First-principles data

Crystal & Case & Functional & Remark & Result \\
\hline
amorphous SiBCN with 8% H (modelled as Si28B24N54C8H10) & reaction Si-N + HBr → Si-Br + H-N of one molecule with one Si-N bond, at one 1.69 Å bond picked as typical, with the attacked Si bonded to 3 N and 1 C, and the leaving N to 1 H and 2 Si at angles of 110° and 123° to the bond & PBE0-D3(BJ) on r2SCAN+rVV10 geometries & the glass is a bond-switching model; this glass's gap and easiest reactions may be those of defects; the molecule splits at another bond first & computed Γ-point electronic gap of the cell in the reaction's final state 4.22 eV \\
amorphous SiCN:H dielectric whose H atomic fraction is 21% (represented by Si₄₆N₃₂C₂₆H₂₈) & reaction Si-N + HCl → Si-Cl + H-N of one molecule with one Si-N bond, one typical site, d(Si–N) = 1.73 Å, ∠Si–N–Si = 123° and 126° to this bond, attacked Si coordination 1 H + 2 N + 1 C, leaving N coordination 3 Si & PBE0-D3(BJ) on r2SCAN+rVV10 geometries & the glass is a bond-switching model; this glass's gap and easiest reactions may be those of defects & computed Γ-point band gap of the cell before the molecule is introduced 3.19 eV \\
amorphous organosilicate dielectric (SiCOH) averaging 0.33 methyl groups per silicon atom (simulated as Si₃₀C₁₀O₅₅H₃₀) & reaction Si-O + H2S → Si-SH + H-O of one molecule with one Si-O bond, one bond chosen as representative, 1.62 Å long, coordination 4 O at the attacked Si and 2 Si at the leaving O, angle at that O 136° & PBE0-D3(BJ) on r2SCAN+rVV10 geometries & the glass is a bond-switching model & computed Γ-point band gap of the cell before the molecule is introduced 8.00 eV; computed band gap Eg of the simulation cell (Γ point, pre-reactive complex) 6.63 eV; computed Γ-point electronic gap of the cell in the reaction's final state 6.44 eV \\
amorphous InGaZnO4 & reaction Ga-O + CH3OH → Ga-OCH3 + H-O of one molecule with one Ga-O bond, at one 1.84 Å bond picked for a low product, with the attacked Ga bonded to 4 O, and the leaving O to 2 Ga and 1 Zn at angles of 111° and 123° to the bond & PBE0-D3(BJ) on r2SCAN+rVV10 geometries & a learned potential made the glass & computed Γ-point band gap of the cell before the molecule is introduced 3.34 eV; computed band gap Eg of the simulation cell (Γ point, pre-reactive complex) 3.46 eV; computed Eg(Γ) at the transition state 3.42 eV; computed Γ-point electronic gap of the cell in the reaction's final state 3.45 eV \\
GeSe₂ glass & reaction Ge-Se + H2S → Ge-SH + H-Se of one molecule with one Ge-Se bond, scission of one 2.38 Å bond chosen for its low-energy product, with 4 Se around the attacked germanium and 2 Ge subtending 81° at the leaving selenium & PBE0-D3(BJ) on r2SCAN+rVV10 geometries & a learned potential made the glass & computed Γ-point band gap of the cell before the molecule is introduced 2.25 eV; computed band gap Eg of the simulation cell (Γ point, pre-reactive complex) 2.24 eV; computed Eg(Γ) at the transition state 2.23 eV; computed Γ-point electronic gap of the cell in the reaction's final state 2.22 eV \\
Zr₂Al₂O₇ glass & reaction Zr-O + HBr → Zr-Br + H-O of one molecule with one Zr-O bond, for one 2.15 Å bond chosen for a low-energy transition state, attacked Zr bonded to 7 O, leaving O bonded to 2 Al and 1 Zr at 103° and 129° to that bond & PBE0-D3(BJ) on r2SCAN+rVV10 geometries & a learned potential made the glass; the molecule splits at another bond first; the attacked bond doesn't fully break & computed Γ-point electronic gap of the cell in the reaction's final state 5.49 eV \\
Al₂SiO₅ glass & reaction Si-O + H2 → Si-H + H-O of one molecule with one Si-O bond, one site chosen for a low-lying TS, bond length 1.57 Å, attacked Si neighbors: 4 O, leaving O neighbors: 1 Si + 1 Al, Si–O–Al angle: 121° & PBE0-D3(BJ) on r2SCAN+rVV10 geometries & a learned potential made the glass & computed Γ-point band gap of the cell before the molecule is introduced 6.62 eV; computed band gap Eg of the simulation cell (Γ point, pre-reactive complex) 6.67 eV \\
As₂Se₃ glass & reaction Se-Se + H2O → Se-OH + H-Se of one molecule with one Se-Se bond, d(Se–Se) = 2.37 Å for a single typical bond, attacked Se: 1 Se, 1 As, leaving Se: 1 Se, 1 As, 101° to the bond & PBE0-D3(BJ) on r2SCAN+rVV10 geometries & a learned potential made the glass & computed Γ-point band gap of the cell before the molecule is introduced 2.58 eV; computed band gap Eg of the simulation cell (Γ point, pre-reactive complex) 2.51 eV; computed Eg(Γ) at the transition state 2.62 eV; computed Γ-point electronic gap of the cell in the reaction's final state 2.59 eV \\
a-SiC:H with 42 at.% H (modeled as Si₄₀C₄₄H₆₀) & reaction Si-CH3 + CH3OH → Si-OCH3 + CH4 of one molecule with one Si-CH3 bond, attack at Si in 4-fold C coordination, breaking a typical 1.86 Å bond to C, which has 3 H and 1 Si nearest neighbors and bond angles of 107°, 113° and 114° with that bond & PBE0-D3(BJ) on r2SCAN+rVV10 geometries & the glass is a bond-switching model & computed Γ-point band gap of the cell before the molecule is introduced 4.35 eV; computed band gap Eg of the simulation cell (Γ point, pre-reactive complex) 4.32 eV; computed Eg(Γ) at the transition state 4.35 eV; computed Γ-point electronic gap of the cell in the reaction's final state 4.37 eV \\
Ta₃N₅ glass & reaction Ta-N + HBr → Ta-Br + H-N of one molecule with one Ta-N bond, for one 2 Å Ta–N bond chosen for its low-energy transition state, attacked Ta coordinated by 5 N, leaving N by 3 Ta, Ta–N–Ta angles 113° and 137° to that bond & PBE0-D3(BJ) on r2SCAN+rVV10 geometries & a learned potential made the glass & computed Γ-point band gap of the cell before the molecule is introduced 3.08 eV \\
SrTiO₃ glass & reaction Ti-O + HF → Ti-F + H-O of one molecule with one Ti-O bond, for one 1.79 Å Ti–O bond chosen for a low-energy transition state, attacked Ti bonded to 5 O, leaving O bonded to 2 Ti and 1 Sr at 106° and 157° to that bond & PBE0-D3(BJ) on r2SCAN+rVV10 geometries & a learned potential made the glass & computed Γ-point band gap of the cell before the molecule is introduced 5.65 eV \\
TiSi₂O₆ glass & reaction Ti-O + NH3 → Ti-NH2 + H-O of one molecule with one Ti-O bond, one scissile bond of 1.82 Å selected for a low-lying transition state, with 4 O around the target Ti and 2 Ti around the leaving O, whose other bond is at 131° to it & r2SCAN+rVV10 & a learned potential made the glass; a higher saddle may lie on the way & computed Eg(Γ) at the transition state 3.18 eV \\
amorphous hydrogenated carbon (a-C:H) containing 36 at.% hydrogen (C₉₆H₅₄ model) & reaction C=C + HCl → C(Cl)-CH of one molecule with one C=C bond, at a representative double bond, C=C length 1.36 Å, attacked atom bonded to 3 C, far-end C bonded to 3 C making 117° and 117° with the bond & PBE0-D3(BJ) on r2SCAN+rVV10 geometries & the glass is a bond-switching model; a higher saddle may lie on the way & computed Eg(Γ) at the transition state 2.02 eV \\
amorphous Zn2SiO4 & reaction Zn-O + HF → Zn-F + H-O of one molecule with one Zn-O bond, at one 1.95 Å bond picked as typical, with the attacked Zn bonded to 4 O, and the leaving O to 1 Si and 2 Zn at angles of 109° and 135° to the bond & PBE0-D3(BJ) on r2SCAN+rVV10 geometries & a learned potential made the glass & computed Γ-point band gap of the cell before the molecule is introduced 4.85 eV; computed band gap Eg of the simulation cell (Γ point, pre-reactive complex) 4.81 eV \\
GeO₂ glass & reaction Ge-O + HBr → Ge-Br + H-O of one molecule with one Ge-O bond, one bond chosen as representative, 1.74 Å long, coordination 4 O at the attacked Ge and 2 Ge at the leaving O, angle at that O 127° & r2SCAN+rVV10 & a learned potential made the glass; the attacked bond doesn't fully break & computed Γ-point electronic gap of the cell in the reaction's final state 2.83 eV \\
H₁₂Si₁₀₈ model of a-Si:H with 10% H & reaction Si-H + NH3 → Si-NH2 + H2 of one molecule with one Si-H bond, at a 1.5 Å bond chosen as representative, where the Si under attack has one H neighbor at 1.50 Å and three Si at 2.33, 2.35 and 2.48 Å, and the leaving H is bound to 1 Si & PBE0-D3(BJ) on r2SCAN+rVV10 geometries & a learned potential made the glass & computed Γ-point band gap of the cell before the molecule is introduced 2.23 eV; computed Γ-point electronic gap of the cell in the reaction's final state 2.22 eV \\
La₂Si₂O₇ glass & reaction La-O + HCl → La-Cl + H-O of one molecule with one La-O bond, for one 2.43 Å bond chosen for a low-energy transition state, attacked La bonded to 9 O, leaving O bonded to 1 Si and 2 La at 103° and 110° to that bond & PBE0-D3(BJ) on r2SCAN+rVV10 geometries & a learned potential made the glass & computed Γ-point band gap of the cell before the molecule is introduced 6.68 eV \\
organosilicate glass (SiCOH) with CH2 as a quarter of its bridges (modelled as Si32C16O48H32) & reaction Si-O + H2S → Si-SH + H-O of one molecule with one Si-O bond, at one 1.64 Å bond picked for a low transition state, with the attacked Si bonded to 3 O and 1 C, and the leaving O to 2 Si at an angle of 135° to the bond & PBE0-D3(BJ) on r2SCAN+rVV10 geometries & the glass is a bond-switching model & computed Γ-point band gap of the cell before the molecule is introduced 7.01 eV; computed band gap Eg of the simulation cell (Γ point, pre-reactive complex) 6.64 eV; computed Eg(Γ) at the transition state 6.34 eV; computed Γ-point electronic gap of the cell in the reaction's final state 7.03 eV \\
amorphous HfAl2O5 & reaction Al-O + H2 → Al-H + H-O of one molecule with one Al-O bond, at one 1.73 Å bond picked for a low product, with the attacked Al bonded to 4 O, and the leaving O to 3 Al at angles of 116° and 125° to the bond & PBE0-D3(BJ) on r2SCAN+rVV10 geometries & a learned potential made the glass & computed Γ-point band gap of the cell before the molecule is introduced 6.58 eV; computed band gap Eg of the simulation cell (Γ point, pre-reactive complex) 6.66 eV \\
GeS₂ glass & reaction Ge-S + NH3 → Ge-NH2 + H-S of one molecule with one Ge-S bond, one scissile bond of 2.14 Å selected for a low-lying transition state, with 3 S around the target Ge and 2 Ge around the leaving S, whose other bond is at 100° to it & r2SCAN+rVV10 & a learned potential made the glass; the attacked bond doesn't fully break & computed Eg(Γ) at the transition state 1.83 eV; computed Γ-point electronic gap of the cell in the reaction's final state 1.81 eV \\
La₂O₃ glass & reaction La-O + HBr → La-Br + H-O of one molecule with one La-O bond, at one representative 2.46 Å La–O bond, attacked La coordinated by 7 O, leaving O by 4 La at 104°, 106° and 135° to that bond & PBE0-D3(BJ) on r2SCAN+rVV10 geometries & a learned potential made the glass & computed Γ-point band gap of the cell before the molecule is introduced 5.51 eV \\
WO₃ glass & reaction W-O + NH3 → W-NH2 + H-O of one molecule with one W-O bond, typical W–O bond (1.7 Å) whose attacked W has 5 O neighbours and whose leaving O has 1 W neighbours & PBE0-D3(BJ) on r2SCAN+rVV10 geometries & a learned potential made the glass; its cells are open ones, with large voids & computed Γ-point band gap of the cell before the molecule is introduced 4.42 eV; computed band gap Eg of the simulation cell (Γ point, pre-reactive complex) 4.55 eV \\
ZnSnO₃ glass & reaction Sn-O + NH3 → Sn-NH2 + H-O of one molecule with one Sn-O bond, attack at Sn in 6-fold O coordination, breaking a typical 2.06 Å bond to O, which has 2 Zn and 2 Sn nearest neighbors and bond angles of 91°, 98° and 104° with that bond & PBE0-D3(BJ) on r2SCAN+rVV10 geometries & a learned potential made the glass & computed Γ-point band gap of the cell before the molecule is introduced 3.13 eV; computed band gap Eg of the simulation cell (Γ point, pre-reactive complex) 3.19 eV \\
Si₂N₂O glass & reaction Si-O + CH3OH → Si-OCH3 + H-O of one molecule with one Si-O bond, one representative site, d(Si–O) = 1.64 Å, ∠Si–O–Si = 128°, attacked Si bound to 1 O + 3 N, leaving O to 2 Si & r2SCAN+rVV10 & a learned potential made the glass & computed Γ-point band gap of the cell before the molecule is introduced 3.60 eV; computed band gap Eg of the simulation cell (Γ point, pre-reactive complex) 3.52 eV \\
amorphous Ta2O5 & reaction Ta-O + H2S → Ta-SH + H-O of one molecule with one Ta-O bond, at one 1.84 Å bond picked for a low transition state, with the attacked Ta bonded to 6 O, and the leaving O to 2 Ta at an angle of 141° to the bond & PBE0-D3(BJ) on r2SCAN+rVV10 geometries & a learned potential made the glass; the attacked bond doesn't fully break; a higher saddle may lie on the way & computed Eg(Γ) at the transition state 4.16 eV \\
GeSe glass & reaction Ge-Ge + H2 → Ge-H + H-Ge of one molecule with one Ge-Ge bond, cleaving one typical 2.55 Å bond, attacked Ge center with 2 Se and 2 Ge ligands, leaving Ge with 3 Se and 1 Ge, angles to the bond at the leaving atom 105°, 115° and 132° & PBE0-D3(BJ) on r2SCAN+rVV10 geometries & a learned potential made the glass; a higher saddle may lie on the way & computed Eg(Γ) at the transition state 1.91 eV \\
LaAlO₃ glass & reaction La-O + HBr → La-Br + H-O of one molecule with one La-O bond, attack at La in 7-fold O coordination, breaking a typical 2.67 Å bond to O, which has 1 Al and 3 La nearest neighbors and bond angles of 100°, 102° and 103° with that bond & PBE0-D3(BJ) on r2SCAN+rVV10 geometries & a learned potential made the glass; the molecule falls apart with no barrier & computed Γ-point electronic gap of the cell in the reaction's final state 5.75 eV \\
Si₂₂C₂₂O₃₃H₆₆ supercell representing low-k OSG (SiCOH) with one terminal methyl per Si & reaction Si-CH3 + CH3OH → Si-OCH3 + CH4 of one molecule with one Si-CH3 bond, one bond chosen as representative, 1.84 Å long, coordination 3 O + 1 C at the attacked Si and 3 H + 1 Si at the leaving C, angles to the bond at that C 110°, 111°, 113° & r2SCAN+rVV10 & the glass is a bond-switching model & computed Γ-point band gap of the cell before the molecule is introduced 5.89 eV; computed band gap Eg of the simulation cell (Γ point, pre-reactive complex) 5.27 eV; computed Eg(Γ) at the transition state 5.03 eV; computed Γ-point electronic gap of the cell in the reaction's final state 5.84 eV \\